Q: What does r2SCAN meta-GGA give for the (10-10) surface of Hf5Ge3 [P63/mcm] (remark: on (10−10), next to Hf)?
A: The dissociative adsorption barrier of gas-phase CH4 (r2SCAN) is 0.241 eV, the energy barrier for CH4 dissociation from the molecularly adsorbed state (r²SCAN) is 0.38 eV, the r2SCAN transition-state energy for CH4 dissociation is 0.24 eV and the r2SCAN final-state (FS) energy of CH4 split into neighbouring adsorbates is -0.70 eV.

Task: estimate the DFT (PBEsol) result for LaTi7Ta8C16 [P-1, No. 2].
Answer: volumetric mass density 9.99 g/cc, energy relative to the most stable decomposition products 138 meV atom⁻¹ and density of states at the Fermi level 0.31 per eV per atom

Task: estimate the r2SCANh result for TlGa15Ge8S8 [C2].
Answer: theoretical E_gap 1.54 eV

Task: estimate the r2SCAN meta-GGA result for CdPuO4 [C2/m, No. 12].
Answer: theoretical min. direct gap 0.53 eV

Task: estimate the HSE06 hybrid DFT result for calcite CaCO3 [R-3c, No. 167].
Answer: theoretical min. direct gap 7.32 eV

Q: What does r2SCAN meta-GGA give for GaZr6N4 [Cmcm]?
A: The formation energy from the elements is -1.56 eV atom⁻¹.

Task: estimate the r2SCAN meta-GGA result for the La3Pd4Ge4 (107) surface [Immm, No. 71].
Answer: E_vac − E_F 3.68 eV

Q: What does r2SCAN meta-GGA give for the UCrC2 (102) surface [Pnma, No. 62]?
A: The E_vac − E_F is 3.09 eV.

Task: estimate the r2SCAN+rVV10 result for ZnReB4C16N16 [P-3m1, No. 164].
Answer: theoretical E_gap 0.09 eV

Q: What does r2SCAN meta-GGA give for a dilute Sb solute in HfRuGe2 [Pbam]?
A: The Sb solution energy E_sol is 0.55 eV, the enthalpy of solution of Sb at saturation is 0.55 eV, the change in crystal volume on incorporating a single antimony impurity is 6.2 Å^3 and the heat of solution at saturation minus that from the element is 0.00 eV.

Task: estimate the r2SCAN meta-GGA result for N_i in ScZr3N [Pm-3m, No. 221].
Answer: N binding energy (one added atom) 3.74 eV, ΔV on adding one N atom 2.4 Å^3 and change in total cell magnetisation on addition of one nitrogen atom 0.00 μ_B

Q: What does r2SCAN meta-GGA give for Li6Hg2O [Fm-3m, No. 225]?
A: The cell volume per atom is 15.6 Å3/atom.

Task: estimate the r2SCAN meta-GGA result for Zr5Pb3Si [P63/mcm, No. 193].
Answer: volumetric mass density 9.26 g/cc, energy relative to the most stable decomposition products -43 meV atom⁻¹, cohesive energy E_c 5.19 eV atom⁻¹ and density of states at the Fermi level 0.58 per eV per atom

Q: What does r2SCAN meta-GGA give for Li2B [P-3m1, No. 164]?
A: The modulus of elasticity in shear is 22 GPa and the Young's modulus is 52 GPa.

Task: estimate the r2SCAN meta-GGA result for HfTa2AlC2 [P63/mmc, No. 194] (face: (0 0 1)).
Answer: minimum surface energy among terminations of the (001) plane 1.99 J/m2 and (001) work function for the energetically most favorable termination 4.14 eV

Task: estimate the r2SCAN meta-GGA result for FeCo4 [I4/m, No. 87].
Answer: largest site-resolved magnetic moment 2.91 μ_B, spontaneous magnetization 2.12 T, modulus of the electron spin polarization P(E_F) 62 % and E(lowest non-FM order) − E(FM) 210 meV per magnetic atom
Measurements on Fe0.2Co0.8 (alloy) find a saturation moment per atom of 1.95 μB.

Task: estimate the HSE06 hybrid DFT result for Bi3AsS3 [P21/m].
Answer: theoretical min. direct gap 0.86 eV and theoretical band gap in the presence of spin-orbit coupling 0.19 eV

Task: estimate the r2SCAN meta-GGA result for K2(NO2)(NO3) [P1, No. 1].
Answer: net magnetization 0.00 μB per atom

Q: What does r2SCAN meta-GGA give for AgHg2GaSe4 [I-42m]?
A: The volumetric mass density is 6.84 g/cc, the energy relative to the most stable decomposition products is 5 meV atom⁻¹ and the cohesive energy E_c is 2.49 eV atom⁻¹.

Task: estimate the r2SCAN meta-GGA result for BaSnO2 [P21/c, No. 14].
Answer: formation energy from the elements -2.20 eV atom⁻¹

Task: estimate the r2SCAN meta-GGA result for Y15WO18(O2)7 [Cm, No. 8].
Answer: formation energy from the elements -3.13 eV atom⁻¹

Task: estimate the HSE06 hybrid DFT result for Bi2Sn2Te5 [P-3m1, No. 164].
Answer: theoretical E_gap 0.56 eV

Task: estimate the r2SCAN+rVV10 result for Cd4MnTeSe4 [I-4, No. 82].
Answer: largest site-resolved magnetic moment 4.30 μ_B, spontaneous magnetization 0.00 T and E(lowest non-FM order) − E(FM) -4 meV per magnetic atom

Task: estimate the r2SCAN meta-GGA result for the Ca5LaPd6 (010) surface [Cmmm, No. 65].
Answer: E_ads(H) from r2SCAN -0.50 eV, r²SCAN adsorption energy of CO -1.18 eV and r2SCAN adsorption energy of H relative to that of CO 0.67 eV